We ran RPBE + Boltzmann transport with electron-phonon scattering on B11 ZrAg (remark: the same calculation in r2SCAN missed its lab check) and found that its ρ<sub>a</sub>(295 K), phonon-limited is 16.1 μΩ·cm, its ρ<sub>c</sub>(295 K), phonon-limited is 18.4 μΩ·cm, its electron-phonon resistivity ρ<sub>e</sub>-ph at 295 K (inverse of the orientationally averaged conductivity) is 16.8 μΩ·cm and its carrier mean free path of the electrons at 295 K, as the ρλ product over the electron-phonon resistivity is 8.21 nm.
When the Hg-Tl compound HgTl (Pm-3m, #221) is calculated with r2SCAN + Boltzmann transport with electron-phonon scattering (remark: this method missed its lab check; the phonons aren't converged), the phonon-limited electrical resistivity at 295 K is 39.6 μΩ·cm and the carrier mean free path of the electrons at 295 K, as the ρλ product over the electron-phonon resistivity is 2.28 nm.
When the Li-Ag-In compound Li<sub>2</sub>AgIn (F-43m, #216) is calculated with r2SCAN + spin-orbit coupling + Boltzmann transport (remark: the same calculation in r2SCAN missed its lab check), the phonon-limited electrical resistivity at 295 K is 8.02 μΩ·cm, the phonon-limited electrical resistivity at 373 K is 10.3 μΩ·cm and the phonon-limited electrical resistivity at 673 K is 19.1 μΩ·cm.
We ran PBEsol + Boltzmann transport on the yttrium nickel germanide YNi<sub>2</sub>Ge<sub>2</sub> (I4/mmm, #139) (remark: the same calculation in r2SCAN missed its lab check) and found that its ρ<sub>a</sub>(295 K), phonon-limited is 29.3 μΩ·cm, its ρ<sub>c</sub>(295 K), phonon-limited is 15.0 μΩ·cm and its directionally averaged electron-phonon resistivity at 295 K is 22.2 μΩ·cm.
We ran r2SCAN + Boltzmann transport with electron-phonon scattering on LiMg2Tl (Fm-3m) (remark: this method missed its lab check; the lattice has imaginary phonons at 295 K in one or more functionals) and found that its phonon-limited electrical resistivity at 295 K is 28.6 μΩ·cm and its carrier mean free path of the electrons at 295 K, as the ρλ product over the electron-phonon resistivity is 8.43 nm.
We ran PBEsol + Boltzmann transport with electron-phonon scattering on L12 Mg<sub>3</sub>In (remark: the same calculation in r2SCAN missed its lab check) and found that its phonon-limited electrical resistivity at 295 K is 5.87 μΩ·cm and its carrier mean free path of the electrons at 295 K, as the ρλ product over the electron-phonon resistivity is 15.4 nm.
We ran r2SCAN + Boltzmann transport on the lithium nickel silicide LiNi<sub>2</sub>Si (Fm-3m, #225) (remark: this method missed its lab check) and found that its phonon-limited electrical resistivity at 295 K is 6.28 μΩ·cm, its phonon-limited electrical resistivity at 373 K is 8.23 μΩ·cm and its phonon-limited electrical resistivity at 673 K is 15.4 μΩ·cm.
When the Cu-Hf-In compound Cu<sub>2</sub>HfIn (Fm-3m, #225) is calculated with PBEsol + Boltzmann transport with electron-phonon scattering (remark: the same calculation in r2SCAN missed its lab check), the phonon-limited electrical resistivity at 295 K is 12.7 μΩ·cm and the carrier mean free path of the electrons at 295 K, as the ρλ product over the electron-phonon resistivity is 9.67 nm.
We ran r2SCAN + Boltzmann transport on AlB2-type ScB<sub>2</sub> (remark: this method missed its lab check) and found that its ρ<sub>a</sub>(295 K), phonon-limited is 8.16 μΩ·cm, its ρ<sub>c</sub>(295 K), phonon-limited is 9.03 μΩ·cm and its directionally averaged electron-phonon resistivity at 295 K is 8.43 μΩ·cm.
When CrB-type MoB (axes c < a < b) is calculated with r2SCAN + Boltzmann transport with electron-phonon scattering (remark: this method missed its lab check), the ρ<sub>a</sub>(295 K), phonon-limited is 15.8 μΩ·cm, the electron-phonon resistivity at 295 K along [010] is 12.3 μΩ·cm, the ρ<sub>c</sub>(295 K), phonon-limited is 10.4 μΩ·cm, the electron-phonon resistivity ρ<sub>e</sub>-ph at 295 K (inverse of the orientationally averaged conductivity) is 12.5 μΩ·cm and the carrier mean free path of the electrons at 295 K, as the ρλ product over the electron-phonon resistivity is 5.86 nm.
We ran PBEsol + Boltzmann transport on NbAu2 (P6/mmm) (remark: the same calculation in r2SCAN missed its lab check; the phonons aren't converged; the lattice has imaginary phonons at 295 K in one or more functionals) and found that its ρ<sub>a</sub>(295 K), phonon-limited is 24.4 μΩ·cm, its ρ<sub>c</sub>(295 K), phonon-limited is 9.41 μΩ·cm and its directionally averaged electron-phonon resistivity at 295 K is 15.9 μΩ·cm.
We ran r2SCAN + Boltzmann transport with electron-phonon scattering on the Y-Au compound YAu<sub>2</sub> (I4/mmm, #139) (remark: this method missed its lab check) and found that its ρ<sub>a</sub>(295 K), phonon-limited is 12.1 μΩ·cm, its ρ<sub>c</sub>(295 K), phonon-limited is 8.88 μΩ·cm, its electron-phonon resistivity ρ<sub>e</sub>-ph at 295 K (inverse of the orientationally averaged conductivity) is 10.8 μΩ·cm and its carrier mean free path of the electrons at 295 K, as the ρλ product over the electron-phonon resistivity is 14.7 nm.